Calculated properties

compound  system  method  remark  minimum single-hop proton migration barrier to another O, q = +1 [eV]
hydrogen interstitial in low-density a-InGaZnO4 with a density of 4.75 g cm⁻³  mean over 4 sites with 2 In around the hydroxyl's O  HSE06 hybrid DFT  a learned potential made the glass; not checked against measurements  0.86